compound; case; theory; result
third transition state in the aqueous cleavage of the Si-N bond of SiCl(OH)2-NHSiH3 (a cluster model of nitride with leftover Cl) by two HF; "3 further explicit waters, etchant at 1 mol/L, its parts already together, associative path; at this point: Si-N breaks"; ωB97M-V/SMD//B3LYP-D4; "Wiberg bond index (WBI) for the Si-N bond to the departing group 0.13; intrinsic atomic orbital (IAO) charge on the Si center 1.80 e; IAO atomic charge on the departing N atom -1.00 e"
TS2 of the OH⁻-mediated Si-N bond cleavage with N(CH3)4⁺ in water for the SiCN model cluster Si(CH3)(NH2)2-NHSiH3; "3 further explicit waters, etchant at 1 mol/L, its parts already together, associative path; at this point: Si-N breaks and H transfer"; ωB97M-V/SMD//B3LYP-D4; "Wiberg bond index (WBI) for the Si-N bond to the departing group 0.40; intrinsic atomic orbital (IAO) charge on the Si center 1.65 e; IAO atomic charge on the departing N atom -1.05 e"
first activated complex formed as HF breaks the Si–N bond of Si(OH)3–NHSi(NH2)3 (a cluster mimicking silicon nitride) in aqueous medium; "3 further explicit waters, etchant at 1 mol/L, associative path; at this point: Si-F forms"; ωB97M-V/SMD//B3LYP-D4; "Wiberg bond index (WBI) for the Si-N bond to the departing group 0.52; intrinsic atomic orbital (IAO) charge on the Si center 1.88 e; IAO atomic charge on the departing N atom -0.95 e; Si-F Wiberg bond order (forming bond) 0.19"
the first intermediate in the aqueous cleavage of the Si-N bond of Si(NH2)2(OH)-NHSiH3 (a cluster model of silicon nitride) by H3PO4; "4 further explicit waters, etchant at 1 mol/L, associative path; at this point: adduct"; ωB97M-V/SMD//B3LYP-D4; "Wiberg bond index (WBI) for the Si-N bond to the departing group 0.77; intrinsic atomic orbital (IAO) charge on the Si center 1.76 e; IAO atomic charge on the departing N atom -1.18 e"
third transition state in the aqueous cleavage of the Si-N bond of SiCl(OH)2-NHSiH3 (a cluster model of nitride with leftover Cl) by OH⁻ with N(CH3)4⁺; "3 further explicit waters, etchant at 1 mol/L, its parts already together, associative path; at this point: Si-N breaks"; ωB97M-V/SMD//B3LYP-D4; "Wiberg bond index (WBI) for the Si-N bond to the departing group 0.24; intrinsic atomic orbital (IAO) charge on the Si center 1.74 e; IAO atomic charge on the departing N atom -0.98 e"
the first intermediate in the aqueous cleavage of the Si-N bond of Si(CH3)(OH)2-NHSiH3 (a cluster model of SiCN) by water (helped by NH3); "3 further explicit waters, etchant at 1 mol/L, associative path; at this point: adduct"; ωB97M-V/SMD//B3LYP-D4; "Wiberg bond index (WBI) for the Si-N bond to the departing group 0.70; intrinsic atomic orbital (IAO) charge on the Si center 1.72 e; IAO atomic charge on the departing N atom -1.16 e"
first intermediate in the wet F⁻ etch of silicon nitride, cleaving the Si-N bond of the cluster model Si(NH2)2(OH)-NHSiH3 in aqueous solution; "2 further explicit waters, etchant at 1 mol/L, associative path; at this point: adduct"; ωB97M-V/SMD//B3LYP-D4; "Wiberg bond index (WBI) for the Si-N bond to the departing group 0.70; intrinsic atomic orbital (IAO) charge on the Si center 1.78 e; IAO atomic charge on the departing N atom -1.19 e; Wiberg bond index of the newly formed Si–F bond 0.41"
the third intermediate in the aqueous cleavage of the Si-N bond of Si(NH2)2(OH)-NHSiH3 (a cluster model of silicon nitride) by OH⁻; "4 further explicit waters, etchant at 1 mol/L, associative path; at this point: adduct"; ωB97M-V/SMD//B3LYP-D4; "Wiberg bond index (WBI) for the Si-N bond to the departing group 0.40; intrinsic atomic orbital (IAO) charge on the Si center 1.77 e; IAO atomic charge on the departing N atom -0.96 e"
second intermediate in the aqueous cleavage of the Si-N bond of Si(CH3)(NH2)2-NHSiH3 (a cluster model of SiCN) by two HF; "3 further explicit waters, etchant at 1 mol/L, its parts already together, associative path; at this point: adduct"; ωB97M-V/SMD//B3LYP-D4; "Wiberg bond index (WBI) for the Si-N bond to the departing group 0.83; intrinsic atomic orbital (IAO) charge on the Si center 1.72 e; IAO atomic charge on the departing N atom -1.16 e; Wiberg bond index of the newly formed Si–F bond 0.46"
second transition state of the Si-N bond-breaking wet-etch reaction of Si(NH2)F2-N(SiH3)2 (SiN_x cluster model) with aqueous H2PO4⁻; "3 further explicit waters, etchant at 1 mol/L, associative path; at this point: 2 H transfers"; ωB97M-V/SMD//B3LYP-D4; "Wiberg bond index (WBI) for the Si-N bond to the departing group 0.74; intrinsic atomic orbital (IAO) charge on the Si center 1.87 e; IAO atomic charge on the departing N atom -1.31 e"
first intermediate in the aqueous cleavage of the Si-N bond of Si(NH2)F2-NHSiH3 (a cluster model of silicon nitride) by OH⁻ with N(CH3)4⁺; "3 further explicit waters, etchant at 1 mol/L, its parts already together, associative path; at this point: adduct"; ωB97M-V/SMD//B3LYP-D4; "Wiberg bond index (WBI) for the Si-N bond to the departing group 0.74; intrinsic atomic orbital (IAO) charge on the Si center 1.85 e; IAO atomic charge on the departing N atom -1.18 e; Wiberg bond index of the newly formed Si–O bond 0.66"
first-formed intermediate of the etch step in which aqueous HF2⁻ breaks the Si-N linkage of the silicon nitride model compound Si(NH2)2(OH)-NHSiH3; "4 further explicit waters, etchant at 1 mol/L, associative path; at this point: adduct"; ωB97M-V/SMD//B3LYP-D4; "Wiberg bond index (WBI) for the Si-N bond to the departing group 0.75; intrinsic atomic orbital (IAO) charge on the Si center 1.81 e; IAO atomic charge on the departing N atom -1.19 e; Wiberg bond index of the newly formed Si–F bond 0.47"
first transition state in the aqueous cleavage of the Si-N bond of Si(NHSiH3)(NH2)2-NH2 (a cluster model of silicon nitride) by HO2⁻ (keeping its O-O bond); "3 further explicit waters, etchant at 1 mol/L, associative path; at this point: Si-O forms"; ωB97M-V/SMD//B3LYP-D4; "Wiberg bond index (WBI) for the Si-N bond to the departing group 0.75; intrinsic atomic orbital (IAO) charge on the Si center 1.71 e; IAO atomic charge on the departing N atom -1.02 e; Si-O Wiberg bond order (forming bond) 0.17"
third intermediate in the aqueous cleavage of the Si-N bond of Si(NHSiH3)2(NH2)-NHSiH3 (a cluster model of silicon nitride) by HF with HCl; "3 further explicit waters, etchant at 1 mol/L, its parts already together, associative path; at this point: adduct"; ωB97M-V/SMD//B3LYP-D4; "Wiberg bond index (WBI) for the Si-N bond to the departing group 0.54; intrinsic atomic orbital (IAO) charge on the Si center 1.76 e; IAO atomic charge on the departing N atom -0.97 e; Wiberg bond index of the newly formed Si–F bond 0.45"
third intermediate along the aqueous H3PO4 etching pathway of silicon nitride, modeled as Si-N bond cleavage in the Si(NH2)3-NH2 cluster; "4 further explicit waters, etchant at 1 mol/L, associative path; at this point: adduct"; ωB97M-V/SMD//B3LYP-D4; "Wiberg bond index (WBI) for the Si-N bond to the departing group 0.54; intrinsic atomic orbital (IAO) charge on the Si center 1.77 e; IAO atomic charge on the departing N atom -0.80 e; Wiberg bond index of the newly formed Si–O bond 0.77"
the third transition state in the aqueous cleavage of the Si-N bond of Si(OSiH3)3-NHSiH3 (a cluster model of silicon oxynitride) by F⁻ with NH4⁺; "3 further explicit waters, etchant at 1 mol/L, its parts already together, associative path; at this point: Si-N breaks"; ωB97M-V/SMD//B3LYP-D4; "Wiberg bond index (WBI) for the Si-N bond to the departing group 0.17; intrinsic atomic orbital (IAO) charge on the Si center 1.94 e; IAO atomic charge on the departing N atom -0.98 e"
second reaction intermediate for cleavage of the Si–N bond in Si(NH2)(OH)2-NHSiH3 (silicon nitride cluster model) by H2F3⁻ in aqueous solution; "3 further explicit waters, etchant at 1 mol/L, associative path; at this point: adduct"; ωB97M-V/SMD//B3LYP-D4; "Wiberg bond index (WBI) for the Si-N bond to the departing group 0.47; intrinsic atomic orbital (IAO) charge on the Si center 1.88 e; IAO atomic charge on the departing N atom -0.96 e; Wiberg bond index of the newly formed Si–F bond 0.56"
third transition state in the aqueous cleavage of the Si-N bond of Si(CH2SiH3)(OH)2-NHSiH3 (a cluster model of SiCN) by HO2⁻ (keeping its O-O bond); "3 further explicit waters, etchant at 1 mol/L, associative path; at this point: Si-N breaks and H transfer"; ωB97M-V/SMD//B3LYP-D4; "Wiberg bond index (WBI) for the Si-N bond to the departing group 0.32; intrinsic atomic orbital (IAO) charge on the Si center 1.73 e; IAO atomic charge on the departing N atom -0.94 e"
fifth transition state in the aqueous cleavage of the Si-N bond of Si(NH2)F2-N(SiH3)2 (a cluster model of silicon nitride) by HO2⁻ (keeping its O-O bond); "3 further explicit waters, etchant at 1 mol/L, associative path; at this point: H transfer"; ωB97M-V/SMD//B3LYP-D4; "Wiberg bond index (WBI) for the Si-N bond to the departing group 0.47; intrinsic atomic orbital (IAO) charge on the Si center 1.84 e; IAO atomic charge on the departing N atom -1.16 e"
earliest intermediate in the water-only aqueous cleavage of the Si-N linkage of the silicon nitride cluster model Si(NH2)2(OH)-NHSiH3; "1 further explicit water, in pure water, associative path; at this point: adduct"; ωB97M-V/SMD//B3LYP-D4; "Wiberg bond index (WBI) for the Si-N bond to the departing group 0.73; intrinsic atomic orbital (IAO) charge on the Si center 1.78 e; IAO atomic charge on the departing N atom -1.19 e"
the first intermediate in the aqueous cleavage of the Si-N bond of Si(NH2)(OH)2-NHSiH3 (a cluster model of silicon nitride) by OH⁻ with N(CH3)4⁺; "3 further explicit waters, etchant at 1 mol/L, its parts already together, associative path; at this point: adduct"; ωB97M-V/SMD//B3LYP-D4; "Wiberg bond index (WBI) for the Si-N bond to the departing group 0.71; intrinsic atomic orbital (IAO) charge on the Si center 1.77 e; IAO atomic charge on the departing N atom -1.18 e"
third transition state in the aqueous cleavage of the Si-N bond of Si(NHSiH3)2(OH)-NHSiH3 (a cluster model of silicon nitride) by F⁻ with NH4⁺; "3 further explicit waters, etchant at 1 mol/L, its parts already together, associative path; at this point: Si-N breaks"; ωB97M-V/SMD//B3LYP-D4; "Wiberg bond index (WBI) for the Si-N bond to the departing group 0.15; intrinsic atomic orbital (IAO) charge on the Si center 1.84 e; IAO atomic charge on the departing N atom -0.99 e"
second transition state in the aqueous cleavage of the Si-N bond of Si(NH2)3-NH2 (a silicon nitride cluster model) by F⁻; "no further explicit waters, etchant at 1 mol/L, associative path; at this point: Si-N breaks"; ωB97M-V/SMD//B3LYP-D4; "Wiberg bond index (WBI) for the Si-N bond to the departing group 0.10; intrinsic atomic orbital (IAO) charge on the Si center 1.84 e; IAO atomic charge on the departing N atom -1.29 e"
second transition state of the Si-N bond-breaking wet-etch reaction of Si(OH)3-NHSiH3 (SiN_x cluster model) with aqueous OH⁻; "4 further explicit waters, etchant at 1 mol/L, associative path; at this point: H transfer"; ωB97M-V/SMD//B3LYP-D4; "Wiberg bond index (WBI) for the Si-N bond to the departing group 0.49; intrinsic atomic orbital (IAO) charge on the Si center 1.82 e; IAO atomic charge on the departing N atom -1.05 e"